[PBEsol on HSE06 geometries] C [Fd-3m], N on C's site next to O on C's site, charge 0, spin 1/2, about Cs symmetry: net spin magnetization summed over all C sites = 0.89 electrons, net spin magnetization summed over all N sites = 0.01 electrons, net spin magnetization summed over all O sites = 0.11 electrons
[HSE06] 4H-SiC [P63mc], interstitial Rh, 4H polytype, charge 0, spin 1/2, about C1 symmetry: net spin magnetization summed over all C sites = 0.62 electrons, net spin magnetization summed over all Rh sites = 0.26 electrons, net spin magnetization summed over all Si sites = 0.12 electrons
[DD-PBE0 on HSE06 geometries] monoclinic HfO2 [P21/c], C on O's site next to Sn on Hf's site, charge -1, spin 1/2, on the O site with 4 Hf at a mean 2.20 Å, about C1 symmetry (remark: this charge is never the stable one): net spin magnetization summed over all C sites = 0.73 electrons, net spin magnetization summed over all Hf sites = 0.11 electrons, net spin magnetization summed over all O sites = 0.17 electrons, net spin magnetization summed over all Sn sites = -0.01 electrons
[HSE06] ZB InP, C_{P}–Cd_{In} complex, charge state -1, total spin 1/2, approximate point group C3v: net spin magnetization summed over all C sites = 0.70 electrons, net spin magnetization summed over all Cd sites = 0.06 electrons, net spin magnetization summed over all In sites = 0.01 electrons, net spin magnetization summed over all P sites = 0.24 electrons